First-principles data

r2SCAN on HSE06 geometries gives Sn on Y's site in cubic Y2O3 in Ia-3 (charge -2, spin 1/2, on the Y site with 6 O at a mean 2.28 Å, about C3 symmetry, nucleus: Sn with 3 O at 2.39 to 2.40 Å, part of the defect and with the most spin) (remark: this charge is never the stable one; the isotropic part lacks core polarization) an a_iso(¹¹⁹Sn) of 1338 MHz and an anisotropic part (A∥ − a)/2 of the ¹¹⁹Sn hyperfine interaction of -430 MHz. r2SCAN+rVV10//rev-vdW-DF2 predicts that the reaction MoOI3* → MoI3* + O* on Mo/Si-terminated tetragonal MoSi2(110) (remark: this method puts whole depositions too far uphill) has an energy of reaction with all species adsorbed separately of 0.21 eV. r2SCAN meta-GGA gives interstitial C in GaAl3P4 in P-43m (an ordered alloy) a shortest C–P bond length, q = +2 of 1.63 Å, a shortest C–P bond length, q = +1 of 1.66 Å, a shortest C–P bond length, q = 0 of 1.70 Å, a shortest C–P bond length, q = -1 of 1.77 Å and a shortest C–P bond length, q = -2 of 1.85 Å. r2SCAN+rVV10 gives the reaction Hf-O + CH3OH → Hf-OCH3 + H-O of one molecule with one Hf-O bond in HfSiO4 glass (transition state for attack at the Hf of one HfO6 unit, on a typical 2.02 Å bond whose leaving O is shared by 3 Hf at 113° and 147° to it) (remark: a learned potential made the glass; other bonds change too; the attacked bond doesn't fully break) a q_Bader(attacked Hf) of 2.66 e, an AIM charge on the departing oxygen atom of -1.35 e, a Bader charge on the O atom of the molecule of -1.22 e and a Bader charge q(H) of the transferred atom of 0.62 e. HSE06 hybrid DFT gives the N_O defect near the Al2SiO5-on-GaN(0001) interface (0.8 Å into amorphous Al2SiO5 from interface 1, Ga face (0001) of GaN against Al2SiO5, site bonded to 2 Al + 1 Ga) (remark: one site in one model) a total spin moment in charge state +1 of 0.00 Bohr magnetons, a nearest-neighbour distance of the N atom (N–O), q = +1 of 1.575 Å and an intrinsic atomic orbital (IAO) partial charge of N in charge state +1 of -0.63 e. a collision-limit estimate on ωB97M(2)//PBE0-D3(BJ) predicts that the gas-phase reaction Cr(CO)5(CNMe) → Cr(CO)4(CNMe) + CO (CNMe: methyl isocyanide) (remark: not checked against measurements) has an upper bound on log10(k∞/s⁻¹) at 200 °C of -1.7, an upper bound on log10(k∞/s⁻¹) at 300 °C of 1.9 and an upper bound on log10(k∞/s⁻¹) at 400 °C of 4.4. r2SCAN on HSE06 geometries gives the (Sn_Si–Ga_Si) defect complex in α-quartz SiO2 (charge 0, spin 1/2, about C1 symmetry, nucleus: Si with 4 O at 1.60 to 1.62 Å, 4.68 Å from the atom with the most spin) a local spin population from Voronoi analysis of 0.000 electrons. PW6B95-D3(BJ)//ωB97X-D3(BJ) gives the entrance-channel complex of the gas-phase Mo(OH)Cl4 + H2O → Mo(OH)2Cl3 + HCl protolysis (multiplicity: doublet) (remark: not checked against measurements) a H(298 K) − ΣH(free reactants, 298 K) of -53.8 kJ mol⁻¹. HSE06 hybrid DFT gives Mn on B's site in BN in F-43m (charge -1, spin 5/2, about Td symmetry, nucleus: B with 4 N at 1.50 to 1.59 Å, 2.6 Å from the atom with the most spin, mean of 12 alike) (remark: in a test radical the isotropic part was over 25% off the all-electron value) a smallest-magnitude ¹¹B A-tensor principal component of 0.83 MHz, an intermediate-magnitude principal value of the ¹¹B hyperfine tensor of 1.08 MHz, a largest-magnitude principal value of the ¹¹B hyperfine tensor of 4.75 MHz and a core spin-polarisation contribution to the ¹¹B Fermi contact term of -0.03 MHz. HSE06 on r2SCAN geometries gives an O atom (bonded to 4 In at 2.13 to 2.39 Å) in amorphous 10:1:1 indium-gallium-zinc oxide (quenched structure 6, no defects) (remark: such values missed their lab check; a learned potential made the glass) a C_Q(¹⁷O) of 2.21 MHz. r2SCAN meta-GGA gives O vacancy in the vicinity of the a-SiO2/a-La2O3 interface (1.2 Å into the amorphous SiO2 from interface 1, total charge 0, reaction: Si-Si + a free H atom → Si• + H-Si, or a bridge of H) (remark: one path at one site in one model; may include a change elsewhere in the stack; not checked against measurements) a reverse barrier of 1.27 eV. ωB97M-V/SMD//B3LYP-D4 predicts that the aqueous cleavage of the Si-Si bond of Si(OH)3-SiH2F (a cluster model of silicon) by HF (3 further explicit waters, etchant at 1 mol/L, an alternative to the lowest path found, associative path) (remark: this method missed its lab check) has a Δ‡G at 25 °C (greatest increase from the reactants or any preceding local minimum) of 74.2 kJ mol⁻¹. r2SCAN meta-GGA gives an In atom (bonded to 6 O; 2.47 Å from the defect) at an O vacancy (charge +2; the missing O was bonded to 4 In; nearest metals In at 2.0 Å, In at 2.3 Å, In at 2.5 Å, In at 2.6 Å and In at 3.1 Å) in amorphous In-Ga-Zn oxide (In:Ga:Zn = 4:1:1) (remark: such values missed their lab check, which had only other elements; a learned potential made the glass; includes a lasting rearrangement of the glass) an indium-115 quadrupolar coupling C_Q of 300 MHz and an asymmetry η_Q of the quadrupole coupling tensor of 0.47. DD-PBE0 on HSE06 geometries gives Sc on Zr's site next to Ta on Zr's site in monoclinic ZrO2 in P21/c (charge +1, spin 1/2, about C1 symmetry, nucleus: Ta with 7 O at 1.94 to 2.22 Å, part of the defect, 4.83 Å from the atom with the most spin) a local spin population from Voronoi analysis of 0.000 electrons. r2SCAN+rVV10 gives an MFM capacitor at V = 0 (film: Pca21 ZrO2 (001), both electrodes: Mo (110)) (8 cation planes thick, bcc Mo strained to fit the film, abrupt single-domain model, polarization counted from cubic fluorite, with 1/2 H added for each outermost cation at its top interface, at the top electrode) (remark: this method missed its lab check; includes any change in the interface's bonding) an electron barrier with polarization pointing away from the electrode minus that with it pointing toward the electrode of 0.24 eV and a λ_eff of 0.020 Å. RPBE//rev-vdW-DF2 gives MoO2I2* on C2H5-precovered Mo(110), 3.6 C2H5 nm⁻² (slab cell with a surface area of 1.12 nm²) (remark: the same calculation in rev-vdW-DF2 missed its lab check on clean surfaces; it may split as it lands) a change in adsorption energy relative to the clean surface (positive = weaker binding) of 1.47 eV. r2SCAN+rVV10 predicts that Ba-Ta co-doped m-ZrO2 (P21/c), 6.25 cat% Ba and 12.5 cat% Ta (stress-free, Zr26Ta4Ba2O64 SQS supercell, one configuration) has an average Born effective charge of Ta of 6.21 e, an average Born effective charge of Zr of 5.36 e, an average Born effective charge of Ba of 2.90 e and an average Born effective charge of O of -2.66 e. harmonic transition-state theory on RPBE//rev-vdW-DF2 gives Ir(acac)(CO)2* = Ir(acac)(CO)* + CO* on Al-covered Ir(211), 4.4 Al per nm² (1.82 nm² cell, acac: acetylacetonate) (remark: an adsorbed state may be short-lived; only an estimate, as no saddle converged; may be too fast, as any rise to the separated fragments isn't counted) a decadic logarithm of the forward rate coefficient in s⁻¹ at 200 °C of -1.2, a decadic logarithm of the forward rate coefficient in s⁻¹ at 300 °C of 1.0 and a decadic logarithm of the forward rate coefficient in s⁻¹ at 400 °C of 2.6. RPBE on r2SCAN geometries predicts that Zn on Nb's site in NbAl3 in I4/mmm (rich limits set by the pure elements or spontaneous vacancies, ignoring other compounds) (remark: not checked against measurements) has a solution energy of Zn under Nb-rich conditions, relative to bulk Zn of 2.82 eV and a solution energy of Zn under Al-rich conditions, relative to bulk Zn of 1.14 eV. r2SCAN+rVV10 predicts that the etch step (*Ge)GeF3 + H2O(g) → *GeH + GeF3(OH)(g) (H2O breaking the last Ge-Ge back bond; once the site has reacted with 2 F2) on fluorine-terminated germanium (111) with one Ge-F bond per top-layer atom (A_cell = 1.25 nm²) (remark: an adsorbed atom starts beneath the surface; its k-points omit Γ, so the gap may be too wide) has an energy of the highest occupied state of the initial slab, referenced to vacuum of -7.66 eV and a lowest unoccupied level of the slab relative to the vacuum level before reaction of -6.17 eV. r2SCAN-D4/SMD//B3LYP-D4 gives Ge–Ge scission by F⁻ in aqueous media (germanium modeled as the GeH2(GeH3)–GeH3 cluster) (6 extra explicit H2O, [etchant] = 1 M, direct route, no adduct) (remark: this method missed its lab check; no saddle was found, so a constrained structure stands in for it) a ΔG_TS2 relative to the free reactants (Ge-O bond forming, T = 25 °C) of 141.9 kJ mol⁻¹. r2SCAN+rVV10 gives La/Nb-codoped ZrO2 in the antipolar Pbca phase, 6.25 cation% La and 6.25 cation% Nb (+2% biaxial strain relative to the polar phase's (001) plane, lowest-energy orientation for this phase, one Zr28La2Nb2O64 SQS cell) a mean net Bader charge of La of 2.16 e, a mean net Bader charge of Zr of 2.69 e, a mean net Bader charge of Nb of 2.87 e and a mean net Bader charge of O of -1.33 e. r2SCAN on HSE06 geometries predicts that the (C_i–Si_C) defect complex in diamond (C) (charge +1, spin 1/2, about Cs symmetry, nucleus: C with 3 C at 1.40 to 1.49 Å and 1 Si at 1.78 Å, 2.12 Å from the atom with the most spin) has a local spin population from Voronoi analysis of 0.095 electrons. HSE06 on r2SCAN geometries gives an O atom (bonded to 1 In and 3 Zn; to 1 In and 2 Zn without the defect; 2.99 Å from the defect) at an O vacancy holding two H (charge +2; as one H on metal and a hydroxyl; the missing O was bonded to 1 Ga and 3 Zn; nearest metals Zn at 1.9 Å, Zn at 2.0 Å, Zn at 2.3 Å, Ga at 3.1 Å and Zn at 3.4 Å) in amorphous 2:1:3 indium-gallium-zinc oxide (remark: such values missed their lab check; a learned potential made the glass) a C_Q(¹⁷O) of 3.82 MHz. r2SCAN+rVV10 predicts that one Ar atom in La2Si2O7 glass (at one cell's bottleneck, in a ring of 2 La, 4 Si and 6 O atoms, centred 1.58 Å from the nearest atom of the undisturbed glass, closest contact Ar to Si 2.64 Å, at the transition state) (remark: a learned potential made the glass; bonds of the glass change; one of the path's saddles is unconfirmed, so the barrier may be too low) has a net charge on the Ar atom by Bader partitioning of -0.04 e, a largest single-atom displacement of the glass network of 1.49 Å and a strain energy of the glass network of 1.88 eV. PBE0-D3(BJ)/SMD//B3LYP-D4 with no outer waters predicts that the aqueous conversion of [Bi(H3SiO4)2(H2O)3]⁺ (roughly square pyramidal, singlet, ligand bound by 2 O, protonated at O ×6) to [Bi(H3SiO4)2(H2O)4]⁺ (octahedral, singlet, ligand bound by 2 O, protonated at O ×6) (balanced by liquid water; ligand, in any protonation state: silicate) (remark: not checked against measurements) has a standard-state Gibbs free energy change (25 °C) of 12.1 kJ mol⁻¹. RPBE//r2SCAN+rVV10 gives the ligand transfer F* + AlCl(CH3)2 → CH3* + AlFCl(CH3), which hands CH3 to a top Al atom (originally bonded to 6 F; already with 2 CH3 in place of as many F) on 6-fold site of α-AlF3(01-12) (1.92 nm² slab cell) (remark: r2SCAN+rVV10 missed its lab check on barriers; a higher saddle may lie on the way; a lower path may exist; other bonds change too; the barrier may be largely the molecule's release from another site) an activation energy from the adsorbed state of 1.22 eV, an apparent activation barrier relative to the separated reactants of 0.34 eV, a reverse barrier from an intermediate of 0.52 eV and an overall energy barrier, desorption included (largest energy rise from any state to any later state) of 1.47 eV. r2SCAN meta-GGA gives an O atom (of a hydroxyl; neighbours Ga at 1.96 Å (which has 4 O), Ga at 2.04 Å (5 O); H at 0.966 Å; 0.97 Å from the defect) at interstitial H (charge -1; as a hydroxyl; nearest metals Ga at 2.5 Å, Zn at 2.5 Å, Ga at 2.6 Å, Ga at 2.7 Å and Ga at 2.9 Å) in amorphous Ga-Zn-O with Ga:Zn = 5:1 (remark: not checked against measurements; a learned potential made the glass; metals trap two of the electrons; without the cell's charged background, about 0.2 eV higher per unit of positive charge; with the core hole its sign may differ) an O 1s XPS binding energy shift (initial-state approximation) referenced to the mean of all O sites in the defect-free film of -0.46 eV and an O 1s binding energy shift without final-state effects, relative to the same atom in the absence of the defect of 0.52 eV. HISS gives Si on Ga's site with added H near the interface of Si3N4 on the polar faces of GaN (3.3 Å from the Si3N4/Ga-face GaN(0001) interface (interface 1), on the GaN side) (remark: one site in one model; not checked against measurements) a binding energy with respect to atomic H (positive = exothermic binding), q = 0 → 0 of 1.38 eV and a H binding energy relative to the gas-phase atom (positive when bound, electron chemical potential at the GaN CBM) of 1.37 eV. ωB97X-D3(BJ) gives the encounter complex for gas-phase conversion of Al(CH3)2Cl and SiH2I2 into Al(CH3)2I and SiH2ClI by ligand exchange (spin-zero state) a molar entropy at 298 K and 1 bar referenced to the isolated reactants of -164.1 J/(mol K) and a total Hirshfeld charge of the reactant 1 fragment of -0.21 e. HSE06 ΔSCF on r2SCAN geometries predicts that the O atom (of those within 4 Å) whose 1s level changes most at an O vacancy holding two H (charge 0) in amorphous In-Zn-O with In:Zn = 5:1 (remark: not checked against measurements; a learned potential made the glass; some sites aren't minima in HSE06; some sites include a lasting rearrangement of the glass) has an O 1s XPS binding-energy shift from the element's mean in the defect-free film (8-site average) of -0.13 eV, an O 1s BE shift vs. the defect-free film's O mean (lowest of 8 sites) of -0.86 eV, an E_b(O 1s, highest of 8 sites) − E_b(O 1s, defect-free film mean) of 0.28 eV, a 1σ spread of the O 1s core-level binding-energy shift over 8 sites of 0.36 eV, a ΔE_B(O 1s) averaged over the 3 sites with a first coordination shell of 3 In and 1 Zn, measured from the mean O value in the film without defects of -0.20 eV and a ΔE_B(O 1s) relative to the O average in the defect-free film (mean of the 4 sites coordinated to 4 In) of 0.11 eV. CCSD(T)//ωB97X-D3(BJ) predicts that the homogeneous gas reaction in which HfI4 and Zn(C2H5)2 swap ligands to yield Hf(C2H5)I3 and Zn(C2H5)I (remark: not checked against measurements) has an enthalpy change of the reaction at 298 K of -2.3 kJ mol⁻¹.